Computed values

InAlO₃ (R3c)
functional: PBE
shear modulus (VRH average): 94.09 GPa
Hill-averaged Young's modulus: 237.8 GPa
C11: 350.9 GPa
C12: 143.4 GPa
C13: 81.40 GPa
C33: 242.3 GPa

WMoN₂ (P3m1), neutral missing N atom (site 3 of 4), 32-atom supercell
functional: r2SCAN
density of states N(E) averaged over approximately E_F ± 0.4 eV: 0.385 states/eV per atom

Cu₃TaSe₂S₂ (Cmm2)
functional: PBEsol
highest zone-center phonon frequency of the computed cell: 407.0 1/cm
ΔH_mix relative to Cu₃TaSe₄ (P4̄3m) and Cu₃TaS₄ (P4̄3m): -3.915 meV per atom

TaNbCr₄ (F4̄3m), Hf-for-Ta substitution, 1 of 4 replaced
functional: PBEsol
ΔE_sub: -0.05 eV

NbO₂ (Fddd)
functional: PBEsol
density of states N(E) averaged over approximately E_F ± 0.4 eV: 0.256 states/eV per atom

SnGeSe₂ (Pmn2₁), Bi-for-Sn substitution, x_Bi = 12.5%
functional: rev-vdW-DF2
lattice parameter a: 4.027 angstrom
unit cell dimension b: 11.49 angstrom
lattice constant c: 4.362 angstrom
doped-site bond distance d_avg, averaged over the 3 nearest neighbours: 2.848 angstrom
relative change in volume per atom: -0.324 %

CdNi₃O₄ (Pm3̄m), neutral missing Cd atom, 32-atom host supercell, chemical potentials taken from the elemental phases
functional: PBEsol
defect formation energy: 1.48 eV

(100)-oriented TiSi surface (Cmmm), 10.8 Å thick film
functional: r2SCAN+rVV10
remark: doubtful
density of states N(E) averaged over approximately E_F ± 0.2 eV: 0.552 states/eV per atom

(112̄0)-oriented SnSi₂CGe₂ surface (P3m1), 3.8 Å thick film
functional: LDA
ionization energy: 5.12 eV

(112̄0)-oriented BaSrHgAs₂ surface (P3m1), 6.9 Å thick film
functional: PBEsol
average nearest-neighbor distance: 2.867 angstrom
slab thickness d between the centres of the outermost atoms: 6.034 angstrom
minimum interatomic distance: 2.521 angstrom

Ga5N2PSb2 (Cm)
functional: LAK
remark: doubtful: it includes the strain energy of another functional's geometry
ΔH_f: -0.13 eV per atom

Rb₂CdICl₃ (Immm)
functional: PBE
cell volume per atom: 38.5 Å³/atom

(100)-oriented PbFCl-type ZrOS surface, 10.7 Å thick film
functional: MACE-MPA-0 (machine-learned potential)
surface energy γ: 0.73 J/m²

CoI2 (P-3m1), sheet, 1 layer
functional: LDA
remark: doubtful: it includes the strain energy of another functional's geometry
ΔH_f: -0.30 eV per atom

LaYO₃ (P3m1), Pb-for-Y substitution, 1 of 6 replaced
functional: PBEsol
net μ_spin per cell: 0.999 μ_B
maximum local spin moment: 0.208 μ_B

Hg2SSe (P3m1)
functional: Stillinger-Weber (force field)
remark: without LO-TO splitting
highest-frequency Γ mode without LO–TO splitting: 339 1/cm

CaF2-type CoSi₂, neutral Si antisite on the Co site, Co-rich limit, 24-atom supercell
functional: PBEsol
defect formation energy: 3.21 eV

beta-InCl, neutral H in an interstitial position, Cl-rich limit, 24-atom supercell
functional: PET-MAD-S 1.6 (machine-learned potential)
defect formation energy: 1.42 eV

Fe2GaN (P21), (100) surface, 12.2 Å film
functional: PBE
remark: doubtful
net magnetization: 0.53 Bohr magnetons per atom

HfO₂, thin (100)-oriented layer, ca. 12 Å thick
functional: HSE06@PBE
ionization energy: 8.92 eV

WGeSi, thin (100)-oriented layer, ~8 Å thick, outermost Ge replaced by Pt
functional: PBEsol
density of states N(E) averaged over approximately E_F ± 0.2 eV: 0.736 states/eV per atom

Al₄GeO₈ (C2/m)
functional: PBEsol
ΔH_f: -2.78 eV per atom

CuGaBr4 (P2/m), sheet, 2 layers
functional: r2SCAN
EA: 4.85 eV

Ga3NP2 (P3m1), O substituting for N, 1 in 4
functional: PBEsol
ΔE_sub: -2.22 eV

(010)-oriented HfNbN₂ surface (C2/m), 7.7 Å thick film
functional: PBE
surface energy γ: 2.39 J/m²

TiW₂ (P3̄m1)
functional: PBEsol
lattice parameter a: 4.437 angstrom
lattice constant c: 2.747 angstrom
theoretical density: 14.74 g/cm³
average nearest-neighbor distance: 2.708 angstrom
minimum interatomic distance: 2.695 angstrom

Cd₃HgS₃Se (P3m1), neutral missing Hg atom, 32-atom host supercell, chemical potentials taken from the elemental phases
functional: PET-OMat-S (machine-learned potential)
defect formation energy: 2.33 eV

(010)-oriented In₂AsSb surface (Cm), 5.7 Å thick film
functional: PET-OMat-S (machine-learned potential)
surface energy γ: 0.19 J/m²

BaSrRh₄Ge₄ (C2/m)
functional: PBE
remark: doubtful: it includes the strain energy of another functional's geometry
ΔH_f: -0.61 eV per atom

R-Nb2O5 (C2/m), (110) surface, 3.7 Å film
functional: LAK
EA: 4.08 eV
experimental value: Nb2O5 (phase not stated): electron affinity = 4.25 eV

Sr6CaLa7 (Pm)
functional: PBEsol
ΔH_f: 0.12 eV per atom

GeSb₂Se₂Te₂ (R3m), atomically thin sheet, number of layers: 1
functional: HSE06
remark: doubtful
EA: 4.96 eV